{"formula": "tetragonal Mg-Ni-In compound MgNiIn5", "sg": "P4/mmm, #123", "case": "neutral nickel-site vacancy, 28-atom simulation cell", "xc": "DFT-r2SCAN", "density of states within about 0.4 eV of the Fermi level [states/eV per atom]": 0.407}
{"formula": "orthorhombic hafnium tantalum carbide HfTa2C2", "sg": "Immm, #71", "case": "neutral tantalum-site vacancy, 35-atom supercell, referenced to the pure elements", "xc": "DFT (LDA)", "remark": "doubtful: it includes the strain energy of another functional's geometry", "defect formation energy [eV]": 5.36}
{"formula": "orthorhombic vanadium tungsten nitride VW3N4", "sg": "Imm2, #44", "case": "(100) surface plane, film 7.1 angstroms in thickness", "xc": "SevenNet-l3i5 (machine-learned potential)", "surface energy [J/m²]": 1.94}
{"formula": "MoAl5", "sg": "P6322", "case": "Zr substituting for Mo, 1 in 8", "xc": "DFT-PBEsol", "density of states within about 0.4 eV of the Fermi level [states/eV per atom]": 0.253}